Calculated properties

hexagonal Rh2Al5 (No. 194) was studied in HSE06, where its average DOS within approximately ±0.4 eV of the Fermi level equals 0.112 states/eV per atom.
A neutral Nb interstitial in Hf3NbS8 (P-3m1) (36-atom cell) was studied in rev-vdW-DF2 (remark: doubtful: the cells may differ in a second way, such as a distortion that only some of them made, so their differences needn't come from the stated change), where its average DOS within approximately ±0.4 eV of the Fermi level equals 0.183 states/eV per atom.